intermetallic Ag$_{2}$Sn [I4/mmm] by PBEsol -> E$_{form}$ -0.01 eV per atom
HfTiCu [I4mm] by r2SCAN+D3(BJ)+SOC (remark: doubtful: it includes the strain energy of another functional's geometry) -> E$_{form}$ -0.12 eV per atom
barium gold phosphide Ba$_{2}$AuP [Fm$\bar{3}$m] by PET-MAD-S 1.6+D3(BJ) (machine-learned potential) -> E$_{form}$ -1.09 eV per atom
KClF$_{2}$ [R$\bar{3}$m] by r2SCAN+D3(BJ)-ATM -> E$_{form}$ -1.84 eV per atom
barium indium germanide BaInGe [P3m1] by mBEEF (remark: doubtful: it includes the strain energy of another functional's geometry) -> E$_{form}$ -0.54 eV per atom
intermetallic Cr$_{3}$Mn$_{4}$ [I4/mmm] by PBEsol -> E$_{form}$ 0.04 eV per atom
Ga$_{2}$AlNP$_{2}$ [P3m1] by WC (remark: doubtful: it includes the strain energy of another functional's geometry) -> E$_{form}$ -0.31 eV per atom
intermetallic MgHf$_{2}$Zr [P4mm] by HSE06 (remark: doubtful: it includes the strain energy of another functional's geometry) -> E$_{form}$ 0.04 eV per atom
SnGe$_{5}$Se$_{3}$S$_{3}$ [Cm] by PET-OMat-S (machine-learned potential) -> E$_{form}$ -0.25 eV per atom
Zr5Ta3Rh [Imm2] by PET-OMat-S (machine-learned potential) -> E$_{form}$ -0.03 eV per atom
calcium magnesium molybdenum oxide Ca$_{2}$MgMoO$_{6}$ [Fm$\bar{3}$m] by LDA -> E$_{form}$ -3.04 eV per atom
palladium telluride Pd$_{3}$Te$_{4}$ [Fd$\bar{3}$m] by PBEsol -> E$_{form}$ -0.32 eV per atom
intermetallic BaPdGa [P6$_{3}$/mmc] by rev-vdW-DF2 -> E$_{form}$ -0.59 eV per atom
NbPtGe [P-6m2] by r2SCAN -> E$_{form}$ -0.51 eV per atom
strontium zirconium tantalum oxide Sr$_{2}$ZrTaO$_{6}$ [Fm$\bar{3}$m] by RPA@r2SCAN -> E$_{form}$ -3.29 eV per atom
LaVO3 [Pnma] by PBEsol (remark: not the ground state) -> E$_{form}$ -3.00 eV per atom
intermetallic TiNbAu$_{8}$ [P4/m] by LDA (remark: doubtful: it includes the strain energy of another functional's geometry) -> E$_{form}$ -0.19 eV per atom
La$_{2}$H$_{4}$BrCl [P2/m] by rev-vdW-DF2 -> E$_{form}$ -1.28 eV per atom
hafnium titanium chromium nitride Hf$_{2}$Ti$_{2}$Cr$_{3}$N$_{7}$ [R3m] by PBEsol -> E$_{form}$ -1.30 eV per atom
intermetallic BaLaSr$_{2}$Zn [Cmcm] by vdW-DF-cx (remark: doubtful: it includes the strain energy of another functional's geometry) -> E$_{form}$ 0.04 eV per atom
SrMg$_{2}$AsP [Cmmm] by LDA (remark: doubtful: it includes the strain energy of another functional's geometry) -> E$_{form}$ -0.87 eV per atom
ScGa2AlO6 [C2/c] by PBEsol -> E$_{form}$ -2.62 eV per atom
yttrium tin nitride Y$_{2}$SnN [P6$_{3}$/mmc] by PBEsol -> E$_{form}$ -1.30 eV per atom
tantalum molybdenum tungsten boride TaMoW$_{2}$B$_{2}$ [Cmmm] by PBEsol -> E$_{form}$ -0.42 eV per atom